Calculated properties

formula  space group  system  theory  remark  result
ruthenium monoaluminide  Pm-3m  randomly placed Ti atoms on Al sites, 6.1 per 100 lattice sites, or 12% of the Al sites  r²SCAN on PBEsol geometries  -  N(EF) 0.74 states/(eV atom)
diplatinum silicide  I4/mmm  in shear on (010) along [100], other stresses relaxed  RPBE  the same calculation in r2SCAN missed its lab check; the crystal gives way abruptly  theoretical shear strength at the first true-stress peak 5.64 GPa
an N vacancy with added O near the interface of Al2O3 on Al0.25Ga0.75N(0001)  -  1.5 Å into the Al0.25Ga0.75N from interface 1, the Ga face, (0001), of Al0.25Ga0.75N against Al2O3  HISS  one site in one model; the same calculation in HSE06 missed its lab check  trap energy ET − EV for the +1/-1 transition, with respect to the Al0.25Ga0.75N valence band 4.38 eV
monoclinic (P21/c) Hf0.5Zr0.5O2 with Y on 3.12% of the cation sites and P on 3.12% of the cation sites  -  stress-free, one quasi-random Hf15Zr15YPO64 cell  DFT-PBEsol  not checked against measurements  mean optical dielectric constant 5.03
MoSi2(112) surface reaction SiH3Cl* → SiH3* + Cl* (tetragonal structure, Si-terminated slab, 8.1 at./nm² of preadsorbed Cl)  -  1.24 nm² cell  harmonic transition-state theory on optB88-vdW//rev-vdW-DF2  the same calculation in rev-vdW-DF2 missed its lab check on clean surfaces' barriers; the layer has a lower arrangement that the search missed; the surface itself rearranges; may include a further rebuilding of the surface  log10 of the probability of reaction per impinging gas molecule at 300 °C, provided the layer does not block it -22.3
Mo2C  Pbcn  Os migration by the vacancy mechanism, on Mo's site, paired with a vacancy of Mo, axes a < c < b  DFT (r2SCAN)  this method missed its lab check  activation energy of diffusion at a fixed vacancy concentration 2.45 eV
amorphous HfO2 with a surface OH density of 6.7 nm⁻²  -  Si atom (in a molecule with no bond to the surface; bonded to N and 3 C; one of 2 alike) of intact adsorbed SiMe3(NHSiMe3), coverage 0.84 per nm²  HSE06 ΔSCF on r²SCAN+rVV10 geometries  not checked against measurements; one small patch, and a learned potential made the glass  ΔEB(Si 2p3/2) vs. gas-phase SiMe3(NHSiMe3) Si bonded to N and 3 C -0.41 eV
low-cristobalite SiO2(101) with 4.9 single silanol groups per square nanometre  -  reaction O-Ni(C5H5)* + NH3 → O-Ni(NH2)* + CpH (co-reactant's ligand exchange; following O-H* + NiCp2 → O-Ni(C5H5)* + CpH; the grafted Ni is bonded to one O of the surface), 1.63 nm² cell  HSE06-D3(BJ)//r²SCAN+rVV10  not checked against measurements  adsorption energy before reaction (negative if bound) -1.02 eV; overall reaction energy, from separated reactants to separated products 1.29 eV; energy of reaction from isolated reactants to isolated products, at the best site identified 1.10 eV; energy change from separated reactants to products still adsorbed on the surface 0.66 eV; energy of desorption of the gaseous product 0.63 eV
bixbyite indium sesquioxide  Ia-3  Te atom occupying an O lattice site (Te_O), net spin 1 μB at charge +1 and 0 μB at charge 0  DD-r²SCAN  one charge is never the lowest (negative U); such values missed their lab check  relaxation energy in charge state +1, from the equilibrium geometry of charge state 0 1.09 eV; S (q = +1, from the q = 0 geometry) 59; effective phonon energy ħΩ in charge state +1, along the +1/0 configuration coordinate 16 meV; relaxation energy in charge state 0, from the equilibrium geometry of charge state +1 1.07 eV; S (q = 0, from the q = +1 geometry) 59; effective phonon energy ħΩ in charge state 0, along the +1/0 configuration coordinate 15 meV
(Al, Mo) co-doped TiO2 in the α-PbO2 structure (2 Al and 1 Mo on Ti sites per 8 f.u.)  -  lowest arrangement found, stress-free  DFT (LDA)  the same calculation in r2SCAN+rVV10 missed its lab check; these methods wrongly put other TiO2 phases below rutile; the α-PbO2-type cell's phonons weren't tested  ΔE_tot w.r.t. the rutile-type phase -46.3 meV per formula unit
amorphous multicomponent oxide with In, Ga and Zn cations in a mole ratio of 3:1:2  -  O atom (bonded to 1 In, 1 Ga and 2 Zn; 2.72 Å from the defect) at an O vacancy holding one H (charge -1; as H on metal; the missing O was bonded to 3 In and 1 Ga; nearest metals In at 2.0 Å, Ga at 2.1 Å, In at 2.2 Å, In at 2.2 Å and Zn at 3.3 Å)  LAK on r²SCAN geometries  such values missed their lab check; a learned potential made the glass; it may ionize in a larger cell; metals trap two of the electrons, and in HSE06 such forms are almost never as stable as charge +1; the sign means little, as η is near 1  ¹⁷O NMR quadrupolar coupling parameter C_Q -2.39 MHz
amorphous In-Ga-Zn oxide (In:Ga:Zn = 3:2:1)  -  In atom (bonded to 5 O at 2.01 to 2.35 Å), defect-free, quenched sample 4  LAK on r²SCAN geometries  such values missed their lab check, which had only other elements; a learned potential made the glass  ¹¹⁵In NMR quadrupolar coupling parameter C_Q 87 MHz